When YP2O6F (space group I212121, #24) is calculated with r2SCAN meta-GGA, the net magnetic moment μ is 0.00 Bohr magnetons per atom.

We ran r2SCAN meta-GGA on KLi2Pd3 (space group P6/mmm, #191) and found that its net magnetic moment μ is 0.00 Bohr magnetons per atom.

We ran r2SCAN+rVV10 on AuHgP (space group F-43m) and found that its net magnetic moment μ is 0.00 Bohr magnetons per atom.

We ran rev-vdW-DF2 on Br (space group Cmcm, #63) and found that its net magnetic moment μ is 0.00 Bohr magnetons per atom.

We ran r2SCAN meta-GGA on ThSiS (space group P4/nmm) and found that its net magnetic moment μ is 0.00 Bohr magnetons per atom.

We ran DFT (PBEsol) on SrAu2Si2 (space group I4/mmm, #139) and found that its net magnetic moment μ is 0.00 Bohr magnetons per atom.

We ran r2SCAN meta-GGA on LaLu2Rh (space group P4/mmm, #123) and found that its net magnetic moment μ is 0.00 Bohr magnetons per atom.

When ThRu (space group Pm-3m, #221) is calculated with r2SCAN meta-GGA, the net magnetic moment μ is 0.00 Bohr magnetons per atom.

We ran DFT-LDA on Li3Al2Nb3O12 (space group R3, #146) and found that its net magnetic moment μ is 0.00 Bohr magnetons per atom.

When Cd2SbI (space group Pna21) is calculated with r2SCAN+rVV10, the net magnetic moment μ is 0.00 Bohr magnetons per atom.

When Ca3Mg2Au2P4 (space group P-3m1) is calculated with r2SCAN+rVV10, the net magnetic moment μ is 0.00 Bohr magnetons per atom.

We ran r2SCAN+rVV10 on Zr3Bi (space group Pm-3n) and found that its net magnetic moment μ is 0.00 Bohr magnetons per atom.

When YSn2TaO6 (space group Fm-3m, #225) is calculated with r2SCAN meta-GGA, the net magnetic moment μ is 0.00 Bohr magnetons per atom.

When HgZn3Al2 (space group P63/mmc) is calculated with r2SCAN meta-GGA, the net magnetic moment μ is 0.00 Bohr magnetons per atom.

We ran r2SCAN meta-GGA on Cu8Sn (space group I4/mmm, #139) and found that its net magnetic moment μ is 0.00 Bohr magnetons per atom.

We ran r2SCAN meta-GGA on La3Lu (space group I4/mmm, #139) and found that its net magnetic moment μ is 0.00 Bohr magnetons per atom.

We ran r2SCAN meta-GGA on NiGeSe (space group P213, #198) and found that its net magnetic moment μ is 0.00 Bohr magnetons per atom.

We ran HSE06+D3 on Pb3SI3Br (space group P21/m, #11) and found that its net magnetic moment μ is 0.00 Bohr magnetons per atom.

We ran r2SCAN meta-GGA on Nb5B6 (space group Cmmm, #65) and found that its net magnetic moment μ is 0.00 Bohr magnetons per atom.

We ran r2SCAN+rVV10 on vacancy-ordered double perovskite Cs2SnCl6 (space group Fm-3m) and found that its net magnetic moment μ is 0.00 Bohr magnetons per atom.

When HfZr2N3 (space group I4/mmm, #139) is calculated with r2SCAN meta-GGA, the net magnetic moment μ is 0.00 Bohr magnetons per atom.

When L12 VRh3 is calculated with r2SCAN meta-GGA, the net magnetic moment μ is 0.00 Bohr magnetons per atom.

When Ca4MgGe2N6 (space group Fddd) is calculated with r2SCAN meta-GGA, the net magnetic moment μ is 0.00 Bohr magnetons per atom.

We ran r2SCAN meta-GGA on Rb2KMoO3F3 (space group R3, #146) and found that its net magnetic moment μ is 0.00 Bohr magnetons per atom.